Task: estimate the optB88-vdW//rev-vdW-DF2 result for an adlayer of CH3O on Ni/Si-terminated NiSi(111) (1.16 nm² cell) (remark: not checked against measurements; the surface itself rearranges).
Answer: ΔEf per adsorbate at θ = 8.6 nm⁻² (ref. CH4(g), H2O(g), H2(g)) 0.04 eV

Task: estimate the optB88-vdW//rev-vdW-DF2 result for N adlayer on the Ru(0001) surface (lateral cell area: 1.02 nm²).
Answer: average formation energy per adsorbate at a coverage of 1.0 nm⁻², relative to gas-phase N2 -1.15 eV, average formation energy per adsorbate at a coverage of 3.9 nm⁻², relative to gas-phase N2 -1.00 eV, average formation energy per adsorbate at a coverage of 5.9 nm⁻², relative to gas-phase N2 -0.78 eV, average formation energy per adsorbate at a coverage of 7.9 nm⁻², relative to gas-phase N2 -0.58 eV, average formation energy per adsorbate at a coverage of 9.8 nm⁻², relative to gas-phase N2 -0.35 eV and average formation energy per adsorbate at a coverage of 11.8 nm⁻², relative to gas-phase N2 -0.16 eV

Q: What does RPBE//rev-vdW-DF2 give for OH adlayer on Si-terminated TiSi2 (C54) (111) (lateral cell area: 1.36 nm²) (remark: not checked against measurements; the surface itself rearranges)?
A: The mean formation energy per adsorbate at 6.6 per nm², against H2O(g) and H2(g) is -0.70 eV.

Q: What does rev-vdW-DF2 give for an adlayer of MoCp on Mo(321) (lateral cell area: 1.11 nm²) (remark: not checked against measurements; at best metastable in rev-vdW-DF2; lies above a mixture of thinner and denser layers in rev-vdW-DF2)?
A: The adlayer formation energy per adsorbate at 5.4/nm², with bulk Mo, gaseous CH4 and gaseous H2 as reference states is 5.82 eV.

Q: What does RPBE//rev-vdW-DF2 give for B adlayer on the Rh(211) surface (lateral cell area: 1.07 nm²)?
A: The mean formation energy per adsorbate at 0.9 per nm², against BH3(g) and H2(g) is -1.82 eV.

Task: estimate the rev-vdW-DF2 result for an adlayer of Cp on Ir(111) (lateral cell area: 1.61 nm²) (remark: not checked against measurements; at best metastable in rev-vdW-DF2; a forced packing, past saturation).
Answer: mean formation energy per adsorbate at 5.0 per nm², against CH4(g) and H2(g) 5.85 eV

Task: estimate the r2SCAN+rVV10//rev-vdW-DF2 result for the NH adlayer on the Si-terminated (10-11) surface of hexagonal MoSi2 (lateral cell area: 1.07 nm²) (remark: not checked against measurements; the surface itself rearranges; lies above a mixture of thinner and denser layers in rev-vdW-DF2).
Answer: mean formation energy per adsorbate at 14.1 per nm², against NH3(g) and H2(g) -0.45 eV

Task: estimate the RPBE//rev-vdW-DF2 result for an adlayer of NH2 on Si-terminated CoSi2(111) (1.12 nm² cell) (remark: not checked against measurements; the surface itself rearranges; may be far too high, as forms that rebuild the surface were set aside).
Answer: mean formation energy per adsorbate at 17.0 per nm², against NH3(g) and H2(g) 0.66 eV